{"compound": "ordered HgS0.2Se0.2Te0.6", "space_group": "#160", "system": "+1% [0001] uniaxial strain", "method": "SevenNet-l3i5 (machine-learned potential)", "volume [Å³/atom]": 33.9}
{"compound": "Ba2SrIn2", "space_group": "#164", "method": "MACE-MPA-0 (machine-learned potential)", "c44 [GPa]": 11.09, "polycrystalline Poisson's ratio ν (Hill average)": 0.296, "longitudinal sound speed in the polycrystalline material [km s⁻¹]": 2.453, "speed of sound (shear waves, polycrystal) [km s⁻¹]": 1.320, "Debye characteristic temperature from elastic data [K]": 124.7}
{"compound": "MgMn2O8", "space_group": "P-3m1", "method": "r²SCAN+D3(BJ)", "remark": "doubtful", "harmonic mean of the directional hole effective masses [m0]": 2.565}
{"compound": "Tl2HSBr", "space_group": "P4mm", "method": "LDA", "E_f [eV/atom]": -0.53}
{"compound": "half-Heusler TiIrAs", "space_group": "F-43m", "method": "r2SCAN", "harmonic mean of the directional hole effective masses [m0]": 0.401}
{"compound": "Si3Ge2Sn", "space_group": "#119", "method": "OFR2", "remark": "doubtful: the gap is so narrow that the bands may be inverted", "electron effective mass m* [m0]": 0.29}
{"compound": "ThCr2Si2-type GdIr2Si2", "system": "+2% isotropic strain within the (001) plane", "method": "HSEsol", "average DOS within approximately ±0.4 eV of the Fermi level [states/eV per atom]": 0.246, "maximum site-projected spin moment [μ_B]": 7.134, "energy relative to the unstrained structure [meV per atom]": 17.23, "average of the two in-plane principal stresses (tension taken as positive) [GPa]": 8.236}
{"compound": "PdAg2Sn4", "space_group": "R-3m", "system": "on the lattice of PdCu2Sn4", "method": "r²SCAN+rVV10", "average DOS within approximately ±0.2 eV of the Fermi level [states/eV per atom]": 0.342}
{"compound": "ZnSn", "space_group": "#12", "method": "HSE06", "volume [Å³/atom]": 21.9}
{"compound": "BaPb2F6", "space_group": "#71", "system": "under 10 GPa pressure", "method": "r²SCAN0", "calculated band gap [eV]": 6.57}
{"compound": "ordered Ga0.625Al0.375N", "space_group": "#160", "method": "r2SCAN", "minimum optical phonon frequency ω_min at the Γ point (imaginary modes negative) [cm-1]": 65.95, "average lattice thermal conductivity at 300 K [W/m·K]": 116.3, "κ_L perpendicular to c at 300 K [W/m·K]": 143.1, "lattice thermal conductivity parallel to c (300 K) [W/m·K]": 62.64, "isotropic average of the lattice thermal conductivity tensor at 300 K in the absence of isotopic disorder [W/m·K]": 132.3}
{"compound": "PbZn3S3Te", "space_group": "#156", "method": "HSE06", "calculated band gap [eV]": 0.98}
{"compound": "ordered Ba0.5Ca0.5C2N2S2", "space_group": "#5", "method": "HSE06", "ρ_calc [g cm⁻³]": 2.394, "mean NN distance [Å]": 1.517, "a [Å]": 10.58, "b lattice parameter [Å]": 6.487, "cell length c [Å]": 8.286, "β angle of the conventional unit cell [°]": 91.45}
{"compound": "Hf6Nb2WIn3", "space_group": "#65", "method": "PET-OMat-S (machine-learned potential)", "E_f [eV/atom]": -0.14}
{"compound": "ZnHfS3", "space_group": "#167", "method": "HSE06", "bulk modulus B [GPa]": 94}
{"compound": "Ga2InNSb2", "space_group": "#44", "method": "r2SCAN", "calculated band gap [eV]": 0.00}
{"compound": "Hf3WC4", "space_group": "#221", "method": "PET-OMAD-S (machine-learned potential)", "bulk modulus B [GPa]": 256}
{"compound": "HfPt3B", "space_group": "#221", "system": "in the unit cell of HfRh3B", "method": "mBEEF", "average DOS within approximately ±0.2 eV of the Fermi level [states/eV per atom]": 0.678}
{"compound": "MgPb2SnS4", "space_group": "#12", "method": "r2SCAN", "E_f [eV/atom]": -0.83}
{"compound": "FeGa2O4", "space_group": "#164", "method": "r²SCAN+rVV10", "minimum optical phonon frequency ω_min at the Γ point (imaginary modes negative) [cm-1]": 79.57}
{"compound": "YAl3N4", "space_group": "#121", "method": "r2SCAN", "calculated lowest direct bandgap [eV]": 3.512}
{"compound": "KRbIn2As2O", "space_group": "Cm", "system": "+2.25% shear strain between [010] and [100]", "method": "PBEsol", "minimum optical phonon frequency ω_min at the Γ point (imaginary modes negative) [cm-1]": 64.43}
{"compound": "Mo2WH3", "space_group": "#63", "method": "r2SCAN", "E_f [eV/atom]": 0.07}
{"compound": "Nb5Ir", "space_group": "#65", "method": "WC", "average DOS within approximately ±0.2 eV of the Fermi level [states/eV per atom]": 0.594}
{"compound": "InGa3Al3Sb7", "space_group": "#160", "method": "HSEsol", "calculated band gap [eV]": 0.57}
{"compound": "Ta2NbGa2", "space_group": "#127", "method": "PBEsol+DMFT", "max. long-lived d moment (PM state) [μ_B]": 0.078, "highest instantaneous on-site magnetic moment of the d electrons [μ_B]": 1.718, "quasi-particle mass in units of the bare band mass": 1.036}
{"compound": "Mg2Zn3CdSe4Te2", "space_group": "#1", "method": "PBEsol", "speed of sound (shear waves, polycrystal) [km s⁻¹]": 1.981, "Debye characteristic temperature from elastic data [K]": 222.2}
{"compound": "LuMoN3", "space_group": "Cmcm", "method": "PBEsol", "bulk modulus B [GPa]": 161}
{"compound": "hexagonal-diamond Ge", "space_group": "P63/mmc", "system": "+2.4% biaxial strain in the (11-20) plane", "method": "r2SCAN", "energy relative to the unstrained structure [meV per atom]": 13.29, "average of the two in-plane principal stresses (tension taken as positive) [GPa]": 3.741}
{"compound": "LuOsSi3", "space_group": "#107", "method": "PBEsol", "minimum optical phonon frequency ω_min at the Γ point (imaginary modes negative) [cm-1]": 93.76}
{"compound": "CuIr3", "space_group": "#65", "method": "PBEsol", "speed of sound (shear waves, polycrystal) [km s⁻¹]": 2.702, "Debye characteristic temperature from elastic data [K]": 377.0}
{"compound": "PoCl", "space_group": "#12", "system": "+1.5% isotropic strain within the (001) plane", "method": "r²SCAN+D3(BJ)", "remark": "without LO-TO splitting", "highest phonon wavenumber at q = 0 (without LO–TO splitting) [cm-1]": 252}